{"formula": "K2 Pt1 Se2", "sg": "Immm, orthorhombic", "xc": "EV93", "average high-frequency dielectric constant": 5.495, "mean long-wavelength refractive index": 2.344}
{"formula": "Ga2 Se2 Te1", "sg": "I41md, tetragonal", "xc": "r²SCAN+D3(BJ)-ATM", "average high-frequency dielectric constant": 6.251, "mean long-wavelength refractive index": 2.500, "extraordinary minus ordinary refractive index": -0.095}